Calculations on a C atom occupying a S lattice site (CS) in 2H-tungsten disulphide (2H polytype, at the measured lattice, charge -1, C3v symmetry, atom: the defect's C, with 3 W as neighbours) with r2SCAN yield an on-site force constant (stiffest axis, with all other atoms held) of 17.2 eV/Å², an on-site force constant (middle axis, with all other atoms held) of 16.9 eV/Å² and an on-site force constant (softest axis, with all other atoms held) of 16.0 eV/Å².

With HSE06, we obtain for an O vacancy near the interface in HfO2/SiO2/Si(110) (0.2 Å into the amorphous SiO2 from interface 1, the upper (110) face of Si against SiO2, at a site bonded to 2 Si) (remark: one site in one model; one charge is only metastable; this method missed its lab check) a transition level above valence band of Si (0/-1) of 3.07 eV, a transition level below conduction band of Si (0/-1) of -1.94 eV, a transition level above valence band of amorphous SiO2 (0/-1) of 6.61 eV, a transition level below conduction band of amorphous SiO2 (0/-1) of 0.86 eV, a transition level above valence band of amorphous HfO2 (0/-1) of 5.92 eV and a transition level below conduction band of amorphous HfO2 (0/-1) of -0.37 eV.

Calculations on the reaction MoCl4* → MoCl3* + Cl* on Mo(110) precovered with 7.1 NH per nm² (1.12 nm² cell) with rev-vdW-DF2 (remark: the layer has a lower arrangement that the search missed; the layer rearranges into a higher form than its reference, and a lower one may exist; the search may have missed a lower arrangement of the layer) yield a Mo-Cl distance in the transition state (breaking bond) of 3.19 Å and a magnitude of the transition state's imaginary frequency (rigid slab) of 50 cm-1.

With PBEsol on HSE06 geometries, we obtain for the S-Mg pair (SC–MgSi) in 4H-silicon carbide (4H polytype, charge +1, spin 1/2, on the quasi-cubic site of C and the quasi-cubic site of Si, about C1 symmetry, nucleus: Si with 4 C at 1.87 to 1.91 Å, 1.87 Å from the atom with the most spin) (remark: the isotropic part lacks core polarization) an isotropic ²⁹Si hyperfine coupling a of 13.7 MHz and an axial ²⁹Si hyperfine coupling b (A∥ = a + 2b) of -0.01 MHz.

Calculations on the etch step (*P)2(*PH)GaCl → the surface without it + GaCl(g) (GaCl leaving; once the site has reacted with 1 HCl) on clean (110) surface of GaP (1.25 nm² cell) with RPBE//r2SCAN+rVV10 (remark: not checked against measurements; a spin crossing wasn't calculated; it's only for a move to another site; the saddle may be that of another motion) yield an overall barrier (largest rise from any state to a later one, desorption included) of 2.63 eV.

Calculations on vacancy-trapped argon in cubic tantalum metal (Ta) (space group No. 229) (Ar next to 9 Ta, including the vacancy's formation, Ar taken from Ar gas) with PBEsol on rescaled r2SCAN geometries (remark: not checked against measurements) yield a solution energy (without zero-point energy) of 7.08 eV and a solution energy (with zero-point energy from r2SCAN) of 7.11 eV.

With HSE06, we obtain for a Pt atom occupying an Al lattice site (PtAl) in monoclinic YAl3N4 (space group No. 8) (an ordered alloy, on the 2a site with 4 N neighbours at a mean 1.95 Å) a zero phonon line (electron capture at charge 0) of 1.91 eV, a relaxation energy (electron capture at charge 0) of 0.93 eV, a mean phonon energy (electron capture at charge 0) of 51 meV, a classical barrier to nonradiative capture (electron capture at charge 0) of 0.26 eV, an emission peak if radiative (electron capture at charge 0) of 0.98 eV and an emission width at 300 K (electron capture at charge 0) of 0.59 eV.

With HSE06, we obtain for a Co atom occupying a Sn lattice site (CoSn) in rutile stannic oxide (space group No. 136) (charge -1, spin 2, about D2h symmetry, nucleus: O with 2 Sn at 2.03 to 2.04 Å and 1 Co at 2.04 Å, 2.04 Å from the atom with the most spin, mean of 4 alike) a principal ¹⁷O hyperfine value (smallest in size) of -10.3 MHz, a principal ¹⁷O hyperfine value (middle in size) of -14.5 MHz, a principal ¹⁷O hyperfine value (largest in size) of -21.9 MHz and a core-polarization part of the isotropic ¹⁷O hyperfine coupling of 3.64 MHz.

With r2SCAN on r2SCAN+rVV10 geometries, we obtain for the reaction Si-O + NH3 → Si-NH2 + H-O of one molecule with one Si-O bond in amorphous Y2Si2O7 (at one 1.64 Å bond picked as typical, with the attacked Si bonded to 4 O, and the leaving O to 1 Si and 2 Y at angles of 121° and 128° to the bond) (remark: barely checked against measurements; a learned potential made the glass; other bonds change too; probably about 0.2 eV too low, to judge by coupled cluster on molecules; the search is unsure in glasses with a metal; the highest of 4 saddles; the H passes by way of another atom; a higher saddle may lie on the way) a transition-state energy (relative to the free gas and the empty glass) of 2.74 eV.

With r2SCAN ΔSCF on r2SCAN+rVV10 geometries, we obtain for a surface W atom (bonded to 10 W, and to C and Co of the adsorbate; level with the adsorbate-free surface's top heavy atom) beside the adsorbed product of the step Co(C5H5)(CO)* → Co(C5H5)* + CO* (earlier: CoCp(CO)2 dissociates at its bond to CO) on W(110) (clean surface) (coverage 0.88 per nm²) (remark: its lab check passed, but had no case like this; the product may have lower forms) a core-level W 4f7/2 binding energy (from the Fermi level, calibrated to one measured line) of 31.29 eV, a core-level W 4f7/2 binding-energy shift (relative to the substrate's own line) of -0.10 eV, an initial-state part of the W 4f7/2 shift (relative to the substrate's own line) of 0.11 eV and a final-state (screening) part of the W 4f7/2 shift (relative to the substrate's own line) of -0.21 eV.

Calculations on a free-standing 1.49 nm diameter [100] nanowire of Al3Hf (space group I4/mmm) (D022 structure, 40 atoms per repeat, as Al30Hf10) with r2SCAN yield a share of the bulk's bonds lost in the ideal cut (bonds of up to 3.33 Å) of 20 % and a share of undercoordinated atoms in the ideal cut of 60 %.

Calculations on the reaction SiH3Cl* → SiH2Cl* + H* on Si/Ti-terminated Ti5Si3(0001) with rev-vdW-DF2 (remark: not checked against measurements; the program warned about an electronic state) yield a reaction energy (each species adsorbed separately) of -1.08 eV.

Calculations on a 2-atom Pt cluster on bare Si(100), with buckled dimers (p(2×2)) (lowest form found, including any reaction with the surface) with rev-vdW-DF2 (remark: the same calculation in r2SCAN+rVV10 missed its lab check; an atom lies within the surface; it reacts with the surface, and a lower structure may well be missing) yield a binding energy per atom against isolated adatoms (positive if bound) of 0.68 eV and an energy per atom relative to the bulk metal of -0.29 eV.

Calculations on the Li-F pair (LiGa–FO) in β-gallium(III) oxide (space group No. 12) (charge +2, spin 3/2, on the Ga site with 4 O at a mean 1.84 Å and the O site with 4 Ga at a mean 2.01 Å, about Cs symmetry, nucleus: Ga with 6 O at 1.93 to 2.06 Å, 2.02 Å from the atom with the most spin, mean of 2 alike) with DD-PBE0 on HSE06 geometries (remark: the ground state is unsure; the isotropic part lacks core polarization) yield an isotropic ⁶⁹Ga hyperfine coupling a of -20.8 MHz and an axial ⁶⁹Ga hyperfine coupling b (A∥ = a + 2b) of -0.22 MHz.

With r2SCAN+rVV10, we obtain for a slab of hexagonal wurtzite Zn0.67Mg0.33O(0001) in contact on both sides with the N-terminated surface of short-circuited WN(0001) electrodes (8 cation planes thick, ordered alloy with zigzag chains of the rarer cation, NiAs-type WN strained to fit the film, abrupt single-domain model) (remark: not checked against measurements) a lower principal strain of the electrode to fit the film (positive if tensile) of -0.8 % and a higher principal strain of the electrode to fit the film (positive if tensile) of -0.8 %.

With DD-r2SCAN, we obtain for the O-O pair (O_i–O_i) in β-silicon nitride (net spin 0 μB at charge 0 and 1 μB at charge -1, in a metastable form at charge -1) a transition level above valence band (0/-1) of 2.54 eV and a transition level below conduction band (0/-1) of 4.41 eV.